Calculated properties

Within DFT-r2SCAN, HfZrNiP in P21/m is found to have a magnetic moment of 0.00 Bohr magnetons per atom.
Within DFT-PBE, ZrNiZn in P-62m is found to have an E_f of -0.45 eV per atom.
CoPtF6 in R-3 was studied in DFT-r2SCAN, where its maximum on-site magnetic moment equals 2.61 Bohr magnetons, its saturation magnetic polarisation Js equals 0.36 T and its min(E_non-FM) − EFM equals 2 meV per magnetic atom.
Within r²SCAN+U, BaNi4O8 in R-3m is found to have a volume of 13.7 Å³ per atom.
CsAgI3 in I4/mmm, tetragonal was studied in r²SCAN+rVV10, where its E_f equals -0.85 eV per atom.
ZnAl2Te4 in I-42m was studied in r²SCAN+rVV10, where its density ρ equals 4.81 g/cc, its formation energy with respect to competing phases equals 100 meV atom⁻¹ and its E_coh equals 3.19 eV per atom. In experiments on ZnAl2Te4 (I-4), the density is 4.9 g/cm³.
Within DFT-PBE, Ce3CuGa2Al3 in P-62m, hexagonal is found to have a density ρ of 6.12 g/cc, a formation energy with respect to competing phases of 19 meV atom⁻¹, an E_coh of 4.03 eV per atom and a DOS at EF of 2.08 per eV per atom.
Within DFT-r2SCAN, CoNiGa2 in Fm-3m, cubic is found to have an E_f of -0.28 eV per atom.
Within DFT-r2SCAN, KNi2Te2 in I4/mmm is found to have a shear modulus G of 21 GPa and a Young's modulus E of 53 GPa.
Mo2RuH2 in P3m1, trigonal was studied in DFT-r2SCAN, where its magnetic moment equals 0.00 Bohr magnetons per atom.
dimercury dichloride in Cmcm, orthorhombic was studied in r²SCAN+rVV10, where its magnetic moment equals 0.00 Bohr magnetons per atom.
Within r²SCAN+rVV10, RbBeAs in P63/mmc is found to have an E_f of -0.50 eV per atom.
Na2AgF6 in P4_2/mnm, tetragonal was studied in DFT-r2SCAN, where its density ρ equals 3.44 g/cc, its formation energy with respect to competing phases equals 1 meV atom⁻¹ and its E_coh equals 3.06 eV per atom.
Within r²SCAN+U, K8Ni2Mo3O16 in C2, monoclinic (remark: the magnetic order is undecided) is found to have a maximum on-site magnetic moment of 0.80 Bohr magnetons, a saturation magnetic polarisation Js of 0.04 T and a min(E_non-FM) − EFM of 0.0 meV per magnetic atom.
Within an optimally tuned hybrid (PBE-based, with a spin-orbit correction), NaGaF4 in I41/a is found to have a calculated smallest vertical gap minus fundamental gap at the optimally tuned hybrid level of 0.00 eV.
Within DFT-PBE, Cs2Mn4S5 in C2/m, monoclinic is found to have a volume of 26.2 Å³ per atom.